Calculated properties

(100) Sc5GeTe4 surface (No. 87), 9.1 Å thick
functional: r2SCAN meta-GGA
surface energy: 0.82 J m-2

(10-10) KRhTe2 surface (No. 164), 17.7 Å thick
functional: r2SCAN meta-GGA
surface energy: 0.41 J m-2

(110) CaZnP surface (No. 12), 3.7 Å thick
functional: DFT (PBEsol)
surface energy: 1.00 J m-2

(10-11) Sr4In2Ga surface (No. 166), 14.3 Å thick
functional: DFT (PBEsol)
surface energy: 0.66 J m-2

(110) Sc3Ir2Sn surface (No. 123), 8.8 Å thick
functional: vdW-DF3-opt2
remark: doubtful: it includes the strain energy of another functional's geometry
surface energy: 1.53 J m-2

(11-20) TaRuGe surface (No. 187), 10.6 Å thick
functional: r2SCAN meta-GGA
surface energy: 2.42 J m-2

Rb2CuTaSe4 (Fddd), (010) surface, 13.8 Å film
functional: DFT (PBEsol)
surface energy: 0.23 J m-2

Mg2ZnS2Se (Cmc21), (110) surface, 12.0 Å film
functional: DFT (PBEsol)
surface energy: 0.47 J m-2

(11-20) ScZrCu4Ga2 surface (No. 187), 4.2 Å thick
functional: r2SCAN meta-GGA
surface energy: 1.63 J m-2

(110) Y4HfRh5 surface (No. 123), 4.7 Å thick
functional: HSE06 hybrid DFT
remark: doubtful: it includes the strain energy of another functional's geometry
surface energy: 1.28 J m-2

(110) Ta3Ni2 surface (No. 139), 4.5 Å thick
functional: r2SCAN meta-GGA
surface energy: 2.50 J m-2

(110) BaCaAu2 surface (No. 123), 5.3 Å thick
functional: DFT (PBEsol)
surface energy: 0.55 J m-2

(001) Ti3V2N4 surface (No. 12), 12.4 Å thick
functional: HSE06 hybrid DFT
remark: doubtful: it includes the strain energy of another functional's geometry
surface energy: 2.74 J m-2

NiSb2O6 (P42/mnm), (100) surface, 9.3 Å film
functional: DFT (PBEsol)
surface energy: 1.28 J m-2

Mg2SiO4 (Fddd), (010) surface, 11.6 Å film
functional: DFT (PBEsol)
surface energy: 0.91 J m-2

La2O3 (lanthanum(III) oxide) (No. 167), (0001) facet, 7.7 Å thick
functional: DFT (PBEsol)
surface energy: 1.03 J m-2

(100) Ta2MoGa2 surface (No. 127), 6.7 Å thick
functional: PET-OMAD-S (machine-learned potential)
surface energy: 2.58 J m-2

Ti3TaIn2 (P-3m1), (10-10) surface, 12.1 Å film
functional: r²SCAN+SOC
surface energy: 1.95 J m-2

(11-20) Pb2CGe surface (No. 160), 4.0 Å thick
functional: PET-OMat-S (machine-learned potential)
surface energy: 0.38 J m-2

(101) Hf4MoGe3 surface (No. 140), 11.7 Å thick
functional: DFT (PBEsol)
surface energy: 2.06 J m-2

(0001) MnFe3 surface (No. 194), 3.9 Å thick
functional: HSE06 hybrid DFT
remark: doubtful: it includes the strain energy of another functional's geometry
surface energy: 1.74 J m-2

(010) La6RuTe5 surface (No. 12), 13.4 Å thick
functional: r2SCAN meta-GGA
surface energy: 0.57 J m-2

(100) LaRuGe3 surface (No. 107), 8.8 Å thick
functional: HSE06 hybrid DFT
remark: doubtful: it includes the strain energy of another functional's geometry
surface energy: 1.23 J m-2

FePt4Ni3 (I4/mmm), (100) surface, 9.5 Å film
functional: HSEsol
remark: doubtful: it includes the strain energy of another functional's geometry
surface energy: 2.29 J m-2

(101) NbAu2Zn3 surface (No. 123), 5.5 Å thick
functional: HSE06 hybrid DFT
remark: doubtful: it includes the strain energy of another functional's geometry
surface energy: 1.29 J m-2

V3C (Pmmn), (100) surface, 10.4 Å film
functional: TM
remark: doubtful: it includes the strain energy of another functional's geometry
surface energy: 3.09 J m-2

(110) NiAu2Zn surface (No. 99), 4.0 Å thick
functional: r²SCAN+rVV10
surface energy: 1.49 J m-2

PtSbSe (P3m1), (11-20) surface, 11.7 Å film
functional: DFT (PBEsol)
surface energy: 0.90 J m-2

(100) Pt4CuSn surface (No. 12), 8.8 Å thick
functional: BEEF-vdW
remark: doubtful: it includes the strain energy of another functional's geometry
surface energy: 1.22 J m-2

Zn5S2SeTe2 (R3m), (11-20) surface, 6.0 Å film
functional: DFT-LDA
remark: doubtful: it includes the strain energy of another functional's geometry
surface energy: 0.42 J m-2

(100) K2CdSbH surface (No. 11), 14.1 Å thick
functional: AM05
remark: doubtful: it includes the strain energy of another functional's geometry
surface energy: 0.17 J m-2

NbCo2Ga (Fm-3m), (110) surface, 6.2 Å film
functional: r2SCAN meta-GGA
remark: doubtful
surface energy: 2.49 J m-2